Simulation summary

With r2SCAN molecular dynamics, we obtain for the gallium recoil atom in gallium antimonide (space group F-43m) (bonded to 4 Sb, 144-atom cell at 0 K, kicked along [0.34 0.92 -1], 49° from pointing at a bonded neighbour, on a line that passes 1.1 Å from the Ga atom 4.2 Å ahead, one trajectory after a recoil of 6.91 eV) a potential energy over the perfect crystal's (at 655.11 fs) of 5.39 eV. With rev-vdW-DF2, we obtain for the elementary step CH3CH(CH3)OH* → CH3CH(CH2)OH* + H* on the Ru(0001) surface precovered by 1.9 chd nm⁻² (1.59 nm² cell, chd: 1,3-cyclohexadiene) a C-H distance in the transition state (breaking bond) of 1.53 Å, a magnitude of the transition state's imaginary frequency (rigid slab) of 976 cm-1, a net Bader charge on the adsorbate in the transition state of -0.17 e and a zero-point correction to the forward barrier of -0.16 eV. With DFT-r2SCAN, we obtain for the antimony recoil atom in aluminum antimonide (space group F-43m) (bonded to 4 Al, 144-atom cell at 0 K, kicked along [-0.08 -1 -0.75], 33° from pointing at a bonded neighbour, on a line that passes 0.7 Å from the Sb atom 4.3 Å ahead, one trajectory after a recoil of 24.8 eV) (remark: not checked against measurements) an energy stored in the relaxed damage of 3.84 eV. With PBEsol on HSE06 geometries, we obtain for S on C's site next to S on C's site in 4H-SiC (space group P63mc) (4H polytype, charge +1, spin 1/2, on the hexagonal site of C and the quasi-cubic site of C, about Cs symmetry, nucleus: Si with 4 C at 1.88 to 1.89 Å, 2.73 Å from the atom with the most spin, mean of 2 alike) a net spin on the atom (in its Voronoi cell) of 0.045 electrons. With DFT-r2SCAN, we obtain for the nearest metal to an H on metal at an O vacancy holding one H (charge -1; with two electrons trapped on metals) in a-InGaZnO (In:Ga:Zn = 4:2:3) (remark: such values missed their lab check; a learned potential made the glass; most sites may ionize in a larger cell; most sites are probably less stable than at charge +1) a size of the quadrupole coupling C_Q of ⁶⁷Zn (mean over 8 sites where that is Zn) of 21.5 MHz, a size of the quadrupole coupling C_Q of ⁶⁷Zn (lowest of 8 sites where that is Zn) of 14.0 MHz, a size of the quadrupole coupling C_Q of ⁶⁷Zn (highest of 8 sites where that is Zn) of 31.9 MHz and a scatter (1σ) of the size of the quadrupole coupling C_Q of ⁶⁷Zn (over 8 sites where that is Zn) of 6.1 MHz. With DFT-PBEsol, we obtain for Ti_Nb at the 1/2⟨111⟩ edge dislocation in niobium (space group Im-3m) (Burgers vector 1/2⟨111⟩, line along ⟨112⟩, glide plane (110), one defect per 8.0 Å of line) a distance from Ti to its nearest atom (at the core) of 2.52 Å, a Löwdin charge of Ti (at the core) of 0.33 e, a distance of its best site from the core's centre of 0.7 Å and an excess Voronoi volume of its best site in the clean core of -3.1 %. With DFT-HSE06, we obtain for La on Hf's site next to interstitial Cu in monoclinic HfO2 (space group P21/c) (in its lowest form at each charge) (remark: not checked against measurements) a lowest principal value of the elastic dipole (positive if it expands the crystal) (charge +2, Fermi level at the valence band top) of 26.3 eV, a middle principal value of the elastic dipole (positive if it expands the crystal) (charge +2, Fermi level at the valence band top) of 31.0 eV and a highest principal value of the elastic dipole (positive if it expands the crystal) (charge +2, Fermi level at the valence band top) of 32.1 eV. With r2SCAN+rVV10, we obtain for the reaction N-H* + N-Ta(NH2)4* → (N)2Ta(NH2)3* + NH3 (condensation; following N-H* + TaCl5 → N-TaCl4* + HCl and then N-TaCl4* + NH3 → N-TaCl3(NH2)* + HCl and then N-TaCl3(NH2)* + NH3 → N-TaCl2(NH2)2* + HCl and then N-TaCl2(NH2)2* + NH3 → N-TaCl(NH2)3* + HCl and then N-TaCl(NH2)3* + NH3 → N-Ta(NH2)4* + HCl; the grafted Ta is bonded to one N of the surface) on AlN(10-10) with NH2 on every surface Al and H on every surface N, one per atom (0.93 nm² cell) (remark: a surface group had already gained or lost an atom, unlike in the equation; the starting fragment isn't quite the equation's) a length of the new Ta-N bond in the product of 2.12 Å. Calculations on chlorine incorporated in place of oxygen in the amorphous InGaZnO4 network (at an O site originally bonded to Ga at 1.86 Å, Zn at 1.97 Å, In at 2.21 Å) with HSE06 (relaxed in HSE06) (remark: a learned potential made the glass; not checked against measurements; one site in one model; one of its charges may have a lower form; includes a lasting rearrangement of the glass) yield a transition level below conduction band (+1/-1) of -0.76 eV. With r2SCAN molecular dynamics, we obtain for the recoil ejection of Cl from the surface of surface obtained by adding 1.1 Cl atoms per nm² to bare Al(110) (kick along the outward normal to the Cl atom, which has 1 Cl-Al bond to the surface and is outermost, 0.90 nm² cell at 0 K, one trajectory after a recoil of 4.867 eV) (remark: the fragment may still share charge with the slab where its flight was stopped) a kinetic energy of the Cl along the normal (at 111.29 fs) of 0.78 eV. Calculations on gas-phase e⁻ + LaCl3(OC4H8) → [LaCl3]⁺ + OC4H8 + 2 e⁻ (thf: tetrahydrofuran) with PBE0-D3(BJ)//ωB97X-D3(BJ) (remark: not checked against measurements) yield a thermochemical threshold energy at 0 K of 11.27 eV. With PBEsol ΔSCF on r2SCAN+rVV10 geometries, we obtain for a Cl atom (bonded to Ta; one of 5 alike) of intact adsorbed TaCl5 on NH2/H-terminated Si(100)-(2×1) (one of each per dimer, all NH2 on the same side of the dimer row) (coverage 0.85 per nm²) (remark: its lab check passed, but had no case like this; less sure, as electrons probably drifted into a level that the hole pulls down) a core-level Cl 2p3/2 binding energy (from the vacuum level of the adsorbate-free surface, calibrated to one measured line) of 203.37 eV. With PBE0-D3(BJ) on r2SCAN+rVV10 geometries, we obtain for the reaction B-O + H2 → B-H + H-O of one molecule with one B-O bond in Si30B8O72 model of borosilicate glass with four B for every 15 Si (at one 1.37 Å bond picked for a low transition state, with the attacked B bonded to 3 O, and the leaving O to 1 B and 1 Si at an angle of 124° to the bond) (remark: the glass is a bond-switching model) a calculated gap of the cell at Γ (before the molecule comes) of 8.24 eV, a calculated gap of the cell at Γ (with the molecule beside it, before it reacts) of 8.30 eV, a calculated gap of the cell at Γ (at the transition state) of 8.04 eV and a calculated gap of the cell at Γ (in the product) of 8.06 eV. With TASK on r2SCAN geometries, we obtain for c-SrTiO3:Ce (Pm-3m) with Ce_Sr on 6.25% of Sr sites, 1.0×10²¹ cm⁻³ (periodic array of neutral dopants, at the undoped r2SCAN lattice, no spin-orbit coupling) (remark: not checked against measurements; forms that distort the whole host were lower) a band velocity relative to the undoped band's (corrected for the array's band folding, at the Fermi surface) of 0.98, a spectral weight kept by the unfolded band (at the Fermi surface) of 98 %, a share of the band on Ce (at the Fermi surface) of 1.1 % and a share of the band on the replaced atom before doping (at the Fermi surface) of 0.1 %. Calculations on one additional Mo atom in normal-density a-SiO2 (bond-switching model) (charge +2, Fermi level at mid-gap, mean over cells' lowest sites) with HSE06 on r2SCAN geometries (remark: not checked against measurements; the glass is a bond-switching model) yield a solution energy (against a free Mo atom) of -0.96 eV. With HSE06 on r2SCAN+rVV10 geometries, we obtain for polar orthorhombic (Pca21) HfO2 with N on 3.12% of the anion sites and compensating vacancies on 1.56% of the O sites ((001) film at 0% biaxial strain, Hf32O61N2 cell) (remark: not checked against measurements) a calculated band gap (counting any defect levels) of 4.8 eV. Calculations on the reaction Al(OiPr)* + 2 F* → Al vacancy + AlF2(OiPr)(g) at a top Al atom (originally bonded to 3 F and 3 O) on fluorinated α-Al2O3(0001), with 10.2 F per nm² (in a rebuilt form of the surface, 1.37 nm² cell) with RPBE//r2SCAN+rVV10 (remark: not checked against measurements; the surface has many rebuilt forms, and lower ones may exist) yield a desorption energy of the etch product of 3.48 eV. With r2SCAN+rVV10//rev-vdW-DF2, we obtain for the surface reaction CCHCHCHCC_ads → CCHCHCHC_ads + C_ads at the Al/Ru-terminated (110) surface of RuAl (remark: not checked against measurements; the slab's lower magnetic state isn't used) a reaction energy (each species adsorbed separately) of -0.73 eV. With DFT (LDA), we obtain for layered hexagonal (held flat) AlN with Mg on 18.8% of the cation sites and compensating vacancies on 6.25% of the N sites (stress-free, one quasi-random Al39Mg9N45 cell) (remark: not checked against measurements) an energy relative to the wurtzite phase of 55.1 meV per formula unit. With ωB97X-D3(BJ), we obtain for gaseous BCl2(NC4H8) (name: dichloro(pyrrolidino)borane) a B-Cl distance (center to ligand) of 1.770 Å, a B-N distance of 1.381 Å, a Cl-B-Cl angle of 118 degrees and a Cl-B-N angle of 121 degrees. Calculations on the reactant complex of the gas-phase ligand exchange ScCl3 + Si(CH3)3(N(CH3)2) → Sc(N(CH3)2)Cl2 + SiCl(CH3)3 (singlet) with ωB97X-D3(BJ) yield an entropy at 298 K and 1 bar relative to the separated reactants of -191.4 J/(mol K) and a total Hirshfeld charge on the first reactant's atoms of -0.36 e. With r2SCAN-D4//ωB97X-D3(BJ), we obtain for the gas-phase dissociative ionization e⁻ + WO2(OtBu)2 → WO2(OtBu) + OtBu⁺ (rearranged) + 2 e⁻ (remark: not checked against measurements) a thermochemical threshold energy at 0 K of 10.69 eV. Calculations on one triplet O2 molecule in a-Hf2Si2O5N2 (at one cell's bottleneck, in a ring of 2 Hf, 4 Si, 2 N and 4 O atoms, centred 1.84 Å from the nearest atom of the undisturbed glass, closest contact O to O 2.32 Å) with r2SCAN on r2SCAN+rVV10 geometries (remark: not checked against measurements; a learned potential made the glass; the search can miss sites where the gas takes an electron or reacts; for the intact gas, which may also react with the glass) yield a barrier to permeation (highest point of the easiest path through the glass, relative to the free gas) of 2.72 eV. Calculations on the elementary step SiI3N(CH3)2* → SiI2N(CH3)2* + I* on the Si-terminated (210) surface of HfSi (cell with b < c < a) with harmonic transition-state theory on r2SCAN+rVV10//rev-vdW-DF2 (remark: the same calculation in rev-vdW-DF2 missed its lab check on barriers; it probably has a faster way to split; further bonds break past the saddle) yield a log10 of the backward rate constant in s⁻¹ (300 °C, per site at unit coverages) of 1.3 and a log10 of the reaction probability per collision from the gas (300 °C) of 0.0. Calculations on an O atom (bonded to 1 In, 1 Ga and 1 Zn at 1.90 to 2.10 Å) in amorphous In-Ga-Zn oxide (In:Ga:Zn = 1:4:1) (defect-free, quenched sample 8) with r2SCAN with semicore states (remark: such values missed their lab check; a learned potential made the glass) yield a quadrupole coupling C_Q of ¹⁷O of 5.27 MHz. With ωB97M-V/SMD//B3LYP-D4, we obtain for In–N oxidation by Br2(aq) in InN modeled as the InCl2(H2O)-NH2 cluster (3 further explicit waters, etchant at 1 mol/L, multistep oxidation) (remark: this method missed its lab check; includes the metal's uptake of water; the metal may hold too few waters) a Gibbs energy of the product complex relative to the separated reactants (25 °C) of -16.7 kJ/mol. Calculations on an O atom (bonded to 1 In and 2 Ga; 2.07 Å from the defect) at an O vacancy (charge +2; the missing O was bonded to 1 In and 3 Ga; nearest metals In at 2.0 Å, Ga at 2.3 Å, Ga at 2.3 Å, Ga at 2.6 Å and Ga at 3.4 Å) in a-InGaZnO (In:Ga:Zn = 1:2:1) with DFT-r2SCAN (remark: such values missed their lab check; a learned potential made the glass; includes a lasting rearrangement of the glass) yield a quadrupole coupling C_Q of ¹⁷O of 5.77 MHz and a field-gradient asymmetry η of 0.48. With RPBE-D3//r2SCAN+rVV10, we obtain for BCl3 adsorbed at the bare (110) facet of GaP (coverage 0.80 per nm², intact) (remark: the same calculation in r2SCAN+rVV10 missed its lab check) an adsorption energy (negative if bound) of -1.19 eV. Calculations on the reaction Si-O + HBr → Si-Br + H-O of one molecule with one Si-O bond in BPSG dielectric containing three boron and two phosphorus atoms per 14 silicon atoms (represented by Si28B6P4O75) (at one 1.62 Å bond picked for a low transition state, with the attacked Si bonded to 4 O, and the leaving O to 2 Si at an angle of 137° to the bond) with PBE0-D3(BJ) on r2SCAN+rVV10 geometries (remark: barely checked against measurements; the glass is a bond-switching model; probably about 0.2 eV too low, to judge by coupled cluster on molecules) yield a transition-state energy (relative to the free gas and the empty glass) of 0.87 eV and an activation barrier (from the molecule's lowest state beside the bond) of 1.28 eV. Calculations on gaseous HfF2(NMe2) (name: (dimethylamido)difluorohafnium) with binary-encounter-Bethe (BEB) theory on G0W0 levels//ωB97X-D3(BJ) (remark: not checked against measurements) yield an electron-impact ionization rate coefficient (Maxwellian electrons, kT = 2 eV) of 7.7e-16 m³/s, an electron-impact ionization rate coefficient (Maxwellian electrons, kT = 3 eV) of 4.3e-15 m³/s, an electron-impact ionization rate coefficient (Maxwellian electrons, kT = 5 eV) of 2.2e-14 m³/s and an electron-impact ionization rate coefficient (Maxwellian electrons, kT = 10 eV) of 1e-13 m³/s. Calculations on the removal of one surface atom as TiF4(g) on fluorinated anatase TiO2(101), with 5.2 terminal F and 5.2 bridging F per nm², after adsorbing 5.2 HF per nm² (1.16 nm² cell) with RPBE//r2SCAN+rVV10 (remark: not checked against measurements; a rebuilt layer, which a real surface needn't reach; an upper bound) yield a removal energy (at the easiest site found, with any ligands taken from the surface) of 1.55 eV. Calculations on gaseous BH(OiPr) (name: hydrido(isopropoxo)boron) with binary-encounter-Bethe (BEB) theory on Hartree-Fock orbitals with an ωB97M-V threshold (remark: this method missed its lab check) yield a peak total electron-impact ionization cross section of 11.3 Å².